Task: estimate the DFT (PBEsol) result for the 4-formula-unit SrTiO₃ perovskite supercell with 1 Hf substituted for Ti (coherently strained (001) film, biaxial ε∥ = 0%, P1 symmetry) (remark: not checked against measurements; for one orientation of the dopants).
Answer: ΔE_strain relative to the unstrained structure 1.6 meV per formula unit and mean in-plane stress (positive for tension) 0.9 GPa